DFT results

DFT-r2SCAN predicts that rhombohedral Sr₂ZnSbO₆ (space group R3̄, No. 148) has a Drude plasma energy ħΩ_p of 1.95 eV, a Fermi velocity vF (rms) of 1.95 ×10⁵ m/s, a product of resistivity and mean free path of 27.3 ×10⁻¹⁶ Ω m², a smallest principal plasma frequency of 1.89 eV, a largest intraband plasma frequency of 2.08 eV and a product of bulk resistivity and mean free path (ρ0λ) along the optimal axis of 25.5 ×10⁻¹⁶ Ω m². r²SCAN+rVV10 predicts that C16H15N2O3P (space group P-1) has a mean atoms-in-molecules (AIM) charge on C of 0.07 e, a mean atoms-in-molecules (AIM) charge on H of 0.16 e, a mean atoms-in-molecules (AIM) charge on P of 3.68 e, a mean atoms-in-molecules (AIM) charge on O of -1.52 e and a mean atoms-in-molecules (AIM) charge on N of -1.34 e. DFT-r2SCAN gives VMoFe2 (space group P4/mmm) an avg. Bader vol. (V) of 10.6 Å³, an avg. Bader vol. (Mo) of 15.8 Å³ and an avg. Bader vol. (Fe) of 13.3 Å³. DFT-r2SCAN predicts that trigonal gadolinium dioxymonocyanamide (Gd₂O₂(CN₂)) (space group P3̄m1, No. 164) has an electron DOS mass mde of 9.5 mₑ, an effective density of states in the conduction band at 300 K of 7.3e+20 cm^-3, a splitting between the lowest CB and the next like-spin CB of 0.06 eV, a valence-band hole effective mass of 3.1 mₑ, a DOS effective mass m*_DOS (holes) of 7.2 mₑ and an effective density of states in the valence band at 300 K of 4.8e+20 cm^-3.